First-principles data

compound, space group, case, theory, remark, result
Pt(CH2CHCH2)2 adsorbed on Si-terminated PtSi(011) (axes b < a < c) precovered with 5.7 I per nm², -, 1.58 nm² cell, rev-vdW-DF2, "the surface itself rearranges; the layer rearranges into a higher form than its reference, and a lower one may exist; an adsorbed state may be short-lived", net Bader charge on the adsorbate -1.39 e; work function change on adsorption -0.26 eV; highest harmonic wavenumber of the adsorbate 3114 cm-1
clean Mo(110) surface, -, "S atom (bonded to C, and to 2 Mo of the surface) of intact adsorbed COS, surface coverage 0.89 nm⁻²", RPBE ΔSCF on r2SCAN+rVV10 geometries, "its lab check passed, but had no case like this; partly dissociated, with a bond stretched by over 18%; at best metastable, as a reacted form is lower", "core-level S 2p3/2 binding energy (from the Fermi level, calibrated to one measured line) 161.99 eV"
single interstitial Ga atom in a-Ta4N, -, "initially placed in the largest voids and relaxed, averaged over sites", RPBE on r2SCAN geometries, the same calculation in r2SCAN missed its lab check; a learned potential made the glass; single hops understate the barrier to diffusion, barrier of the easiest single hop 1.98 eV; solution energy at the easiest hop's saddle (against bulk Ga) 1.49 eV
4H-silicon carbide, -, "complex of Be replacing Si and Cl replacing C, hk configuration, C(h) and Si(k) sites, total magnetic moment 1 μ_B for q = 0 and 0 μ_B for q = -1", r²SCAN, depends on the cell's size; this method missed its lab check, transition level above valence band (0/-1) 2.43 eV; transition level below conduction band (0/-1) 0.17 eV
"amorphous multicomponent oxide with In, Ga and Zn cations in a mole ratio of 1:2:1", -, "O atom (neighbours Ga at 1.93 Å (which has 5 O), Ga at 1.95 Å (4 O), Zn at 1.98 Å (4 O), Zn at 2.16 Å (5 O)), undefected host, quenched structure no. 5, broadening width 1 eV, energies corrected to reproduce the experimental peak in ZnO", LAK with a full core hole on r2SCAN geometries, such values missed their lab check; a learned potential made the glass, onset of the O K-edge absorption (where the cross-section reaches 0.25 Mb) 532.53 eV; centroid of the O K-edge absorption (over 528 to 548 eV) 538.75 eV; peak energy of the O K-edge absorption (the only peak) 535.3 eV
the reaction ZrCp2Cl2* + SiI3* → ZrCp2Cl* + SiClI3* on Si-terminated ZrSi2(021) (axes c < a < b), -, -, RPBE//rev-vdW-DF2, this method puts whole depositions too far uphill, reaction energy (each species adsorbed separately) 0.99 eV
a shorted capacitor of wurtzite Al0.67Sc0.33N (0001) between Ti-ended TiN(111) electrodes, -, "8 cation planes thick, ordered alloy with zigzag chains of the rarer cation, rock-salt TiN strained to fit the film, abrupt single-domain model, with W in place of the metal of the electrode's first plane at its top interface, polarized toward the top interface", TASK on r2SCAN+rVV10 geometries, not checked against measurements; the electrode is strained by up to 5.6%; an electrode reconstructed, shift of the top interface's electron barrier from the unmodified interface's -0.30 eV
the reaction Al(CH3CH(CH2)CH3)F2* → AlF2* + CH3CH(CH2)CH3* on Al-terminated Ni2Al3(10-11), -, -, optB88-vdW//rev-vdW-DF2, this method puts whole depositions too far uphill, reaction energy (each species adsorbed separately) 0.34 eV
bare TiN(100), -, "reacted SiBr4 (split into Br3Si (on Ti) and Br (on Ti)), coverage 0.86 per nm²", r2SCAN on r2SCAN+rVV10 geometries, other products may be lower, work function with the adsorbate 4.46 eV
gaseous GeMe3Et, -, name: ethyltrimethylgermane, binary-encounter-Bethe (BEB) theory on G0W0 levels//ωB97X-D3(BJ), not checked against measurements, total electron-impact ionization cross section at 70 eV 19.8 Å²; total electron-impact ionization cross section at 100 eV 18.9 Å²; total electron-impact ionization cross section at 200 eV 14.6 Å²; total electron-impact ionization cross section at 500 eV 8.33 Å²; total electron-impact ionization cross section at 1000 eV 5.00 Å²
gallium vacancy near the interface of SiO2 with the two polar faces of Al0.25Ga0.75N, -, "interface 1 (SiO2 against metal-polar (0001) Al0.25Ga0.75N), 3.2 Å into Al0.25Ga0.75N, bonded to 4 N", r²SCAN, one site in one model; not converged with the cell's size; the same calculation in HSE06 missed its lab check, effective correlation energy U (charge -2) 0.74 eV
bare anatase TiO2(101), -, "reaction AlMe2(OiPr) → AlMe(OiPr)* + Me* (dissociative adsorption), 1.16 nm² cell", HSE06-D3(BJ)//r2SCAN+rVV10, -, "calculated gap of the thin slab with its surface states (before the step) 4.04 eV; highest occupied level of the slab (before the step, relative to vacuum) -8.58 eV; lowest unoccupied level of the slab (before the step, relative to vacuum) -4.54 eV; calculated gap of the thin slab with its surface states (at the transition state) 2.99 eV; calculated gap of the thin slab with its surface states (with the products adsorbed) 2.81 eV"
"amorphous multicomponent oxide with In, Ga and Zn cations in a mole ratio of 2:3:1", -, "Zn atom (bonded to 4 O; 3.55 Å from the defect) at an O vacancy holding one H (charge +1; as H on metal; the missing O was bonded to 1 In and 2 Ga; nearest metals Ga at 1.6 Å, In at 2.5 Å, Ga at 2.8 Å, Ga at 2.8 Å and In at 3.2 Å)", r²SCAN, "not checked against measurements; a learned potential made the glass; includes a lasting rearrangement of the glass; without the cell's charged background, about 0.2 eV higher per unit of positive charge; with the core hole its sign may differ", initial-state Zn 1s binding-energy shift (relative to its element's mean in the defect-free film) 0.51 eV; initial-state Zn 1s binding-energy shift (relative to the same atom without the defect) 0.13 eV
ZnInGaO4, R3m, "Mg on Ga's site, ordered model, charge -1, no free-carrier scattering, 1e20 defects/cm³", PBEsol (partly with r2SCAN force constants) + T-matrix and Boltzmann transport, "the same calculation in r2SCAN missed its lab check on dopants that give free carriers; the defect's scattering is probably a little low; the real, disordered material conducts heat much less well", mean phonon-defect scattering rate from the force-constant change alone (1.5 THz) 0.25 ns⁻¹; mean phonon-defect scattering rate from the force-constant change alone (3 THz) 9.1 ns⁻¹
"amorphous multicomponent oxide with In, Ga and Zn cations in a mole ratio of 5:1:3", -, "O atom (neighbours Zn at 1.90 Å (which has 4 O), In at 2.07 Å (5 O), In at 2.11 Å (5 O); 2.89 Å from the defect) at an O vacancy (charge +2; the missing O was bonded to 3 In and 1 Zn; nearest metals Zn at 2.1 Å, In at 2.5 Å, In at 2.6 Å, In at 2.8 Å and Zn at 3.1 Å)", LAK on r2SCAN geometries, such values missed their lab check; a learned potential made the glass; includes a lasting rearrangement of the glass, quadrupole coupling C_Q of ¹⁷O 4.12 MHz; field-gradient asymmetry η 0.39
ScN, Fm-3m, "in shear on (110) along [1-10], other stresses relaxed", r²SCAN, past the first instability in r2SCAN, "lowest phonon frequency (over a small supercell's wavevectors without the translations, negative if imaginary, at 7% shear strain) -4.04 THz; lowest phonon frequency (over a small supercell's wavevectors without the translations, negative if imaginary, at 14% shear strain) -8.02 THz; lowest phonon frequency (over a small supercell's wavevectors without the translations, negative if imaginary, at 24.5% shear strain) -10.05 THz"
amorphous Ga-Zn oxide (Ga:Zn = 1:1), -, defect-free, r²SCAN, such values missed their lab check; a learned potential made the glass, mean size of the quadrupole coupling C_Q of ¹⁷O (mean over 8 quenched samples) 4.22 MHz; mean size of the quadrupole coupling C_Q of ¹⁷O (lowest of 8 quenched samples) 4.07 MHz; mean size of the quadrupole coupling C_Q of ¹⁷O (highest of 8 quenched samples) 4.35 MHz; scatter (1σ) of the mean size of the quadrupole coupling C_Q of ¹⁷O (over 8 quenched samples) 0.09 MHz; mean size of the quadrupole coupling C_Q of ⁶⁷Zn (mean over 8 quenched samples) 21.8 MHz; mean size of the quadrupole coupling C_Q of ⁶⁷Zn (lowest of 8 quenched samples) 20.0 MHz
"(Li, Ti) co-doped layered hexagonal GaN with 2.08% Li and 4.17% Ti on the cation sites, layers held flat", -, "0 GPa, Ga45Ti2LiN48 quasirandom supercell, single configuration", r2SCAN+rVV10, -, mean Bader charge of Ga 1.71 e; mean Bader charge of Ti 2.06 e; mean Bader charge of Li 0.88 e; mean Bader charge of N -1.70 e
oxidative attack of aqueous HO2⁻ on the Si–Ge bond of the Si(GeH3)(OH)2–GeH3 cluster model of SiGe, -, "explicit solvation by 4 extra waters, 1 molar etchant, oxidation in more than one elementary step", ωB97M-V/SMD//B3LYP-D4, this method missed its lab check; ωB97M-V's barriers for Ge and SiGe are far above those from measured etch rates, "Gibbs energy barrier at 25 °C (largest rise from the reactants or any minimum reached first) 35.1 kJ/mol; log10 of the Eyring rate per bond in s⁻¹ (25 °C, 1 mol/L of etchant) 6.6; log10 of the second-order Eyring rate constant per bond in L mol⁻¹ s⁻¹ (25 °C, dilute limit) 9.4"
Y2O3 (amorphous), -, "reaction Y-O + H2 → Y-H + H-O of one molecule with one Y-O bond, one scissile bond of 2.29 Å selected for a low-lying transition state, with 6 O around the target Y and 3 Y around the leaving O, whose other bonds are at 104° and 151° to it", rev-vdW-DF2 on r2SCAN+rVV10 geometries, the same calculation in r2SCAN+rVV10 missed its lab check on reaction energies; a learned potential made the glass; other bonds change too; the search is unsure in glasses with a metal; the attacked bond doesn't fully break, "reaction energy (from the free gas and the empty glass, negative if favourable) 0.12 eV"
the reaction Ti(CH3)Cl3* + Al* → Ti(CH3)Cl2* + AlCl* on Al-terminated Al3Ti(110), -, -, optB88-vdW//rev-vdW-DF2, the same calculation in rev-vdW-DF2 missed its lab check, activation barrier from the separately adsorbed reactants 0.73 eV
ferroelectric orthorhombic (Pca2_1) HfO2 with 3.12% uncompensated oxygen vacancies (per O site), -, "(111) film, in-plane strain +2% (biaxial), Hf32O62 cell, uniform P → −P via Pbcm, O ions crossing cation planes", HSE06 on r2SCAN+rVV10 geometries, -, calculated band gap (at the transition state) 2.47 eV
bare GaN(10-10), -, "band of the torsion of CH3 bonded to N (mixed with the skeletal bend at Ga bonded to four N; motion of the slab's own bonds; one mode per cell) at the reacting site after the step SiMe3(NMe2) → SiMe3* + NMe2*, 1.0 nm² cell", PBEsol, "not checked against measurements; the product may have lower forms; less sure, as it couples to atoms that were held; rough, from few k-points", "infrared intensity (per cell, summed over both in-plane directions) 25 km/mol"
orthorhombic perovskite lead zirconate, #55, Co in an interstitial position, r2SCAN with HSE06 band edges, a lower state may be missing; such peaks were too low in GaN, emission peak if radiative (hole capture at charge +1) 0.96 eV
dissociation of adsorbed Si3H8 into adsorbed SiH3SiHSiH3 and H on CH2CHCH2-precovered Co/Si-terminated CoSi(100) (3.4 CH2CHCH2/nm²), -, simulation cell of 1.17 nm² in the surface plane, optB88-vdW//rev-vdW-DF2, "the same calculation in rev-vdW-DF2 missed its lab check on clean surfaces' barriers; the layer rearranges into a higher form than its reference, and a lower one may exist; the clean surface's value is doubtful", "energy of the transition state less that on the clean surface, both relative to the gas 1.86 eV"
the reaction Ru(dmpd)2* → Ru(CH3C(CH)CHC(CH2)CH3)(dmpd)* + H* on Ru(0001) precovered with 7.5 O per nm², -, "1.59 nm² cell, dmpd: 2,4-dimethylpentadienyl", rev-vdW-DF2, this method missed its lab check on clean surfaces' barriers, "activation barrier from the adsorbed reactant 0.33 eV; energy of the transition state less that on the clean surface, both relative to the gas 0.44 eV"
the gas-phase reaction [B(SiH3)3]2 → 2 B(SiH3)3, -, -, a collision-limit estimate on ωB97M(2)//PBE0-D3(BJ), not checked against measurements, log10 of an upper bound on the high-pressure rate constant in s⁻¹ (200 °C) -4.4; log10 of an upper bound on the high-pressure rate constant in s⁻¹ (300 °C) -0.1; log10 of an upper bound on the high-pressure rate constant in s⁻¹ (400 °C) 2.8
single interstitial Nb atom in a-W50Si20N30, -, "initially placed in the largest voids and relaxed, averaged over sites", PBEsol on r2SCAN geometries, the same calculation in r2SCAN missed its lab check; a learned potential made the glass; single hops understate the barrier to diffusion, barrier of the easiest single hop 1.95 eV
an extra Ir atom in amorphous LaAlO3, -, "charge +1, Fermi level at mid-gap, mean over cells' lowest sites", PBEsol on r2SCAN geometries, not checked against measurements; a learned potential made the glass, solution energy (against bulk Ir) 2.89 eV; solution energy (against a free Ir atom) -5.48 eV
gaseous Cu(allyl), -, name: (allyl)copper, G0W0@ωB97X-D3(BJ)//ωB97X-D3(BJ), not checked against measurements, "binding energy of occupied level 1 (counted from the highest, with levels of like energy grouped) 7.8 eV; binding energy of occupied level 2 (counted from the highest, with levels of like energy grouped) 9.7 eV; binding energy of occupied level 3 (counted from the highest, with levels of like energy grouped) 10.0 eV; binding energy of occupied level 4 (counted from the highest, with levels of like energy grouped) 11.5 eV; binding energy of occupied level 5 (counted from the highest, with levels of like energy grouped) 12.0 eV; binding energy of occupied level 6 (counted from the highest, with levels of like energy grouped) 12.9 eV"
N2H4 on Rh(211) with 1.7 hfac nm⁻² preadsorbed, -, "1.78 nm² cell, hfac: hexafluoroacetylacetonate", optB88-vdW//rev-vdW-DF2, "the same calculation in rev-vdW-DF2 missed its lab check on clean surfaces; the layer rearranges into a higher form than its reference, and a lower one may exist; the layer has a lower arrangement that the search missed; the search may have missed a lower arrangement of the layer; the clean surface's cell may differ in width", change in adsorption energy from the clean surface (positive if weaker) -0.66 eV
"amorphous multicomponent oxide with In, Ga and Zn cations in a mole ratio of 3:2:1", -, "Zn atom (bonded to 5 O; 3.56 Å from the defect) at interstitial H (charge +1; as a hydroxyl; nearest metals Ga at 2.5 Å, In at 2.6 Å, In at 2.8 Å, In at 3.1 Å and In at 3.3 Å)", HSE06 on r2SCAN geometries, such values missed their lab check; a learned potential made the glass, quadrupole coupling C_Q of ⁶⁷Zn -7.1 MHz